DFT results

Q: What does ωB97X-D3(BJ) give for the encounter complex in the gas-phase protolytic reaction of RuCl4 with CH3OH yielding Ru(CH3O)Cl3 and HCl (spin multiplicity 1)?
A: The separation of the hydrogen and chlorine atoms between which the reaction forms a bond is 2.63 Å and the MBO of the H–Cl bond that forms in the reaction is 0.00.